Simulation summary

Formula; Symmetry; Case; Functional; Remark; Result
carbon; Fd-3m; substitutional rhenium, [defect] = 1×10²⁰ cm⁻³, q = -1, ignoring scattering from mobile carriers; r²SCAN + T-matrix and Boltzmann transport; this method missed its lab check on dopants that give free carriers; "300 K lattice thermal conductivity with phonon MFPs boundary-limited to 20 nm 61.6 W/m-K; 300 K lattice thermal conductivity with phonon MFPs boundary-limited to 100 nm 164 W/m-K; 300 K lattice thermal conductivity with phonon MFPs boundary-limited to 1000 nm 301 W/m-K"
4H-carborundum; P63mc; boron interstitial, 4H host, orientation-averaged, 1×10²⁰ defects per cm³ in charge state +3, scattering by free electrons and holes omitted; PBEsol (partly with r²SCAN force constants) + T-matrix and Boltzmann transport; "the same calculation in r2SCAN missed its lab check on dopants that give free carriers; the defect's scattering is probably a little low; from a small supercell, whose images affect the defect strongly"; phonon thermal conductivity at 300 K including only the defect's force-constant perturbation and not its mass 318 W/m-K
zinc-blende InP; F-43m; interstitial Ni, neutral; HSE06 (partly with r²SCAN force constants) + T-matrix and Boltzmann transport; "the same calculation in r2SCAN missed its lab check; rough, as an atom is too loosely held to be harmonic"; "κ_ph (T = 300 K, n_def = 1 × 10¹⁷ cm⁻³) 70.6 W/m-K; phononic thermal conductivity at 300 K with 1 × 10¹⁸ defects per cubic centimeter 63.4 W/m-K; κ_L at 300 K with 1 × 10¹⁹ defects/cm³ 43.2 W/m-K; κ_latt(300 K) at a defect concentration of 1×10²⁰ cm⁻³ 21.8 W/m-K; phonon heat conductivity for 1 × 10²¹ defects per cubic centimeter at 300 K 10.5 W/m-K"
c-boron monophosphide; -; sodium interstitial, [defect] = 1×10²⁰ cm⁻³, q = +1, ignoring scattering from mobile carriers; PBEsol (partly with r²SCAN force constants) + T-matrix and Boltzmann transport; the same calculation in r2SCAN missed its lab check on dopants that give free carriers; "300 K lattice thermal conductivity with phonon MFPs boundary-limited to 20 nm 24.8 W/m-K; 300 K lattice thermal conductivity with phonon MFPs boundary-limited to 100 nm 56.9 W/m-K; 300 K lattice thermal conductivity with phonon MFPs boundary-limited to 1000 nm 125 W/m-K"
zincite (zinc(II) oxide); -; copper interstitial, [defect] = 1×10²⁰ cm⁻³, q = +1, ignoring scattering from mobile carriers; PBEsol (partly with r²SCAN force constants) + T-matrix and Boltzmann transport; "the same calculation in r2SCAN missed its lab check on dopants that give free carriers; the defect's scattering is probably a little low"; "lattice thermal conductivity perpendicular to the c axis at 300 K 25.2 W/m-K; phonon thermal conductivity parallel to the c-axis at T = 300 K 28.4 W/m-K"
bixbyite indium sesquioxide; Ia-3; substitutional arsenic impurity at the oxygen site, q = +1, As relaxed off-site, no electron–phonon scattering, defect density 1e20 cm⁻³; HSE06 (partly with r²SCAN force constants) + T-matrix and Boltzmann transport; the same calculation in r2SCAN missed its lab check on dopants that give free carriers; phonon thermal conductivity at 300 K with the defect's mass mismatch but unchanged force constants 12.5 W/m-K
beta-trisilicon tetranitride; P63/m; averaged over crystallographic directions; PBEsol (partly with r²SCAN force constants) + Boltzmann transport (3- and 4-phonon and isotope scattering); "the same calculation in r2SCAN missed its lab check; this method makes the pure crystal's conductivity far too high"; "300 K lattice thermal conductivity with phonon MFPs boundary-limited to 20 nm 23.2 W/m-K; 300 K lattice thermal conductivity with phonon MFPs boundary-limited to 100 nm 58.8 W/m-K; 300 K lattice thermal conductivity with phonon MFPs boundary-limited to 1000 nm 119 W/m-K"
corundum (aluminium oxide); -; substitutional hydrogen impurity at the oxygen site, q = +1, defect density 1×10²⁰ cm⁻³, without phonon-carrier scattering, orientational average; HSE06 (partly with r²SCAN force constants) + T-matrix and Boltzmann transport; "the same calculation in r2SCAN missed its lab check on dopants that give free carriers; the defect's scattering is probably a little low"; "300 K lattice thermal conductivity with phonon MFPs boundary-limited to 20 nm 11.9 W/m-K; 300 K lattice thermal conductivity with phonon MFPs boundary-limited to 100 nm 19.6 W/m-K; 300 K lattice thermal conductivity with phonon MFPs boundary-limited to 1000 nm 28.8 W/m-K"
ZB gallium(III) arsenide; -; substitutional carbon impurity at the gallium site, [defect] = 1×10²⁰ cm⁻³, q = +1, ignoring scattering from mobile carriers; r²SCAN + T-matrix and Boltzmann transport; "this method missed its lab check on dopants that give free carriers; the defect's scattering is probably a little low"; "300 K lattice thermal conductivity with phonon MFPs boundary-limited to 20 nm 5.65 W/m-K; 300 K lattice thermal conductivity with phonon MFPs boundary-limited to 100 nm 11.4 W/m-K; 300 K lattice thermal conductivity with phonon MFPs boundary-limited to 1000 nm 20.8 W/m-K"
rock-salt magnesia; -; substitutional arsenic impurity at the magnesium site, [defect] = 1×10²⁰ cm⁻³, q = +1, ignoring scattering from mobile carriers; r²SCAN + T-matrix and Boltzmann transport; "this method missed its lab check on dopants that give free carriers; the defect's scattering is probably a little low"; "300 K lattice thermal conductivity with phonon MFPs boundary-limited to 20 nm 17.0 W/m-K; 300 K lattice thermal conductivity with phonon MFPs boundary-limited to 100 nm 26.4 W/m-K; 300 K lattice thermal conductivity with phonon MFPs boundary-limited to 1000 nm 35.2 W/m-K"
wurtzite GaN; P63mc; Se on N's site, charge +1, no free-carrier scattering, 1e20 defects/cm³, averaged over directions; PBEsol (partly with r²SCAN force constants) + T-matrix and Boltzmann transport; "the same calculation in r2SCAN missed its lab check on dopants that give free carriers; the defect's scattering is probably a little low"; lattice thermal conductivity κ_L at 300 K including only the force-constant perturbation of the defect 144 W/m-K
elemental silicon-I; -; substitutional hydrogen, q = +1, off-site relaxation to a geometry resembling H_i + neighboring vacancy, w/o free-carrier scattering; PBEsol (partly with r²SCAN force constants) + T-matrix and Boltzmann transport; "the same calculation in r2SCAN missed its lab check on dopants that give free carriers; from a small supercell, whose images affect the defect strongly; rough, as an atom is too loosely held to be harmonic; sensitive to a small gap between the defect's levels"; "κ_ph (T = 300 K, n_def = 1 × 10¹⁷ cm⁻³) 127 W/m-K; phononic thermal conductivity at 300 K with 1 × 10¹⁸ defects per cubic centimeter 113 W/m-K; κ_L at 300 K with 1 × 10¹⁹ defects/cm³ 75.8 W/m-K; κ_latt(300 K) at a defect concentration of 1×10²⁰ cm⁻³ 29.6 W/m-K"
baddeleyite-type hafnium dioxide; -; substitutional yttrium impurity at the hafnium site, -1 charge state, excluding phonon scattering by free carriers, isotropic average; HSE06 (partly with r²SCAN force constants) + T-matrix and Boltzmann transport; "the same calculation in r2SCAN missed its lab check on dopants that give free carriers; the defect's scattering is probably a little low; the host's anharmonic force constants fit less well than usual"; "κ_ph (T = 300 K, n_def = 1 × 10¹⁷ cm⁻³) 13.1 W/m-K; phononic thermal conductivity at 300 K with 1 × 10¹⁸ defects per cubic centimeter 13.0 W/m-K; κ_L at 300 K with 1 × 10¹⁹ defects/cm³ 13.0 W/m-K; κ_latt(300 K) at a defect concentration of 1×10²⁰ cm⁻³ 12.3 W/m-K; phonon heat conductivity for 1 × 10²¹ defects per cubic centimeter at 300 K 9.04 W/m-K"
ZB indium(III) arsenide; -; substitutional antimony impurity at the indium site, [defect] = 1×10²⁰ cm⁻³, q = +2, ignoring scattering from mobile carriers; PBEsol (partly with r²SCAN force constants) + T-matrix and Boltzmann transport; "the same calculation in r2SCAN missed its lab check on dopants that give free carriers; the host's gap nearly or wholly closes in this functional"; phonon thermal conductivity at 300 K with the defect's mass mismatch but unchanged force constants 20.7 W/m-K
wurtzite beryllia; -; substitutional germanium impurity at the beryllium site, neutral charge state, isotropic average; HSE06 (partly with r²SCAN force constants) + T-matrix and Boltzmann transport; the same calculation in r2SCAN missed its lab check; "κ_ph (T = 300 K, n_def = 1 × 10¹⁷ cm⁻³) 381 W/m-K; phononic thermal conductivity at 300 K with 1 × 10¹⁸ defects per cubic centimeter 370 W/m-K; κ_L at 300 K with 1 × 10¹⁹ defects/cm³ 301 W/m-K; κ_latt(300 K) at a defect concentration of 1×10²⁰ cm⁻³ 126 W/m-K; phonon heat conductivity for 1 × 10²¹ defects per cubic centimeter at 300 K 26.9 W/m-K"
IGZO; R3m; substitutional iron impurity at the indium site, ordered cell, 1 × 10²⁰ defects per cm³, each with charge +2 and 3 unpaired electrons, no phonon scattering by free carriers; HSE06 (partly with r²SCAN force constants) + T-matrix and Boltzmann transport; "the same calculation in r2SCAN missed its lab check on dopants that give free carriers; the defect's scattering is probably a little low; leaves out scattering by the defect's spin or reorientation; the change in the bonds probably reaches beyond the atoms calculated; the real, disordered material conducts heat much less well"; "lattice thermal conductivity perpendicular to the c axis at 300 K 22.6 W/m-K; phonon thermal conductivity parallel to the c-axis at T = 300 K 16.9 W/m-K"
BN; F-43m; interstitial P, charge +1, no free-carrier scattering, 1e20 defects/cm³; r²SCAN + T-matrix and Boltzmann transport; "this method missed its lab check on dopants that give free carriers; the defect's scattering is probably a little low"; "300 K lattice thermal conductivity with phonon MFPs boundary-limited to 20 nm 48.3 W/m-K; 300 K lattice thermal conductivity with phonon MFPs boundary-limited to 100 nm 99.0 W/m-K; 300 K lattice thermal conductivity with phonon MFPs boundary-limited to 1000 nm 149 W/m-K"
beta-gallia; -; substitutional chromium impurity at the gallium site, neutral defect with 3 unpaired electrons on the octahedrally coordinated Ga site, at 1×10²⁰ cm⁻³, orientation-averaged; PBEsol (partly with r²SCAN force constants) + T-matrix and Boltzmann transport; "the same calculation in r2SCAN missed its lab check; leaves out scattering by the defect's spin or reorientation"; "300 K lattice thermal conductivity with phonon MFPs boundary-limited to 20 nm 5.63 W/m-K; 300 K lattice thermal conductivity with phonon MFPs boundary-limited to 100 nm 9.18 W/m-K; 300 K lattice thermal conductivity with phonon MFPs boundary-limited to 1000 nm 13.8 W/m-K"
w-aluminium nitride; -; substitutional bismuth impurity at the aluminum site, defect charge q = 0, n_def = 1 × 10^20 cm^-3, orientation-averaged; r²SCAN + T-matrix and Boltzmann transport; this method missed its lab check; "phonon thermal conductivity at 300 K with the defect's mass mismatch but unchanged force constants 118 W/m-K; lattice thermal conductivity κ_L at 300 K including only the force-constant perturbation of the defect 140 W/m-K"
cubic boron monoarsenide; -; substitutional iron impurity at the boron site, charge state q = 0, spin S = 1/2, defect density 1×10²⁰ cm⁻³; r²SCAN + T-matrix and Boltzmann transport; "this method missed its lab check; leaves out scattering by the defect's spin or reorientation; rough, as its spin state depends on the k-points"; "300 K lattice thermal conductivity with phonon MFPs boundary-limited to 20 nm 16.8 W/m-K; 300 K lattice thermal conductivity with phonon MFPs boundary-limited to 100 nm 38.4 W/m-K; 300 K lattice thermal conductivity with phonon MFPs boundary-limited to 1000 nm 59.6 W/m-K"
rutile stannic oxide; P42/mnm; substitutional platinum impurity at the tin site, defect charge q = 0, n_def = 1 × 10^20 cm^-3, orientation-averaged; PBEsol (partly with r²SCAN force constants) + T-matrix and Boltzmann transport; the same calculation in r2SCAN missed its lab check; "300 K lattice thermal conductivity with phonon MFPs boundary-limited to 20 nm 10.1 W/m-K; 300 K lattice thermal conductivity with phonon MFPs boundary-limited to 100 nm 18.3 W/m-K; 300 K lattice thermal conductivity with phonon MFPs boundary-limited to 1000 nm 27.8 W/m-K"
B3 aluminium arsenide; -; substitutional phosphorus impurity at the aluminum site, [defect] = 1×10²⁰ cm⁻³, q = +2, ignoring scattering from mobile carriers; PBEsol (partly with r²SCAN force constants) + T-matrix and Boltzmann transport; "the same calculation in r2SCAN missed its lab check on dopants that give free carriers; the defect's scattering is probably a little low"; lattice thermal conductivity κ_L at 300 K including only the force-constant perturbation of the defect 46.3 W/m-K
diamond-cubic Ge; Fd-3m; Li on Ge's site, charge -1, 2 unpaired electrons, no free-carrier scattering, 1e20 defects/cm³; PBEsol (partly with r²SCAN force constants) + T-matrix and Boltzmann transport; "the same calculation in r2SCAN missed its lab check on dopants that give free carriers; leaves out scattering by the defect's spin or reorientation; rough, as its electronic state depends on the k-points; the host's gap nearly or wholly closes in this functional; rough, as an atom is too loosely held to be harmonic"; "300 K lattice thermal conductivity with phonon MFPs boundary-limited to 20 nm 4.88 W/m-K; 300 K lattice thermal conductivity with phonon MFPs boundary-limited to 100 nm 7.53 W/m-K; 300 K lattice thermal conductivity with phonon MFPs boundary-limited to 1000 nm 10.5 W/m-K"
wurtzite indium(III) nitride; P63mc; substitutional magnesium impurity at the indium site, q = -1, defect density 1×10²⁰ cm⁻³, without phonon-carrier scattering, orientational average; r²SCAN + T-matrix and Boltzmann transport; "this method missed its lab check on dopants that give free carriers; the defect's scattering is probably a little low"; lattice thermal conductivity κ_L at 300 K including only the force-constant perturbation of the defect 97.0 W/m-K